Calculated properties

Crystal; Functional; Result
fourfold vacancy beside two Sc in HfO2 at Δμ(O) = −2 eV; our DFT code (r²SCAN, Freysoldt); "first-electron lattice relaxation energy E_rel 1.06 eV; optical ionisation energy of the first captured electron 2.50 eV"
monovacancy in ZrO2 (CN = 4 site, Δμ(O) = −1.7 eV); HSE; "first-electron lattice relaxation energy E_rel 1.18 eV; optical ionisation energy of the first captured electron 3.24 eV; defect correlation energy U 0.373 eV; binding energy Eb 0.000 eV"
four-coordinate H with Ge and Al neighbors in Y2O3 (Δμ(O) = −4 eV); VASP (PBEsol, Makov-Payne); "first-electron lattice relaxation energy E_rel 1.42 eV; optical ionisation energy of the first captured electron 2.84 eV; defect correlation energy U -0.715 eV"